{"formula": "GaAs", "case": "B_Ga-Ga_As, charge -1, spin 1/2, about Cs symmetry, nucleus: As with 4 Ga at 2.45 to 2.46 Å, 4.1 Å from the atom with the most spin, mean of 2 alike", "xc": "r²SCAN on HSE06 geometries", "remark": "the isotropic part lacks core polarization; in a test radical the isotropic part was over 25% off the all-electron value", "Fermi contact hyperfine constant of ⁷⁵As [MHz]": 16.1, "⁷⁵As anisotropic hyperfine constant b (A∥ = a + 2b) [MHz]": 6.94}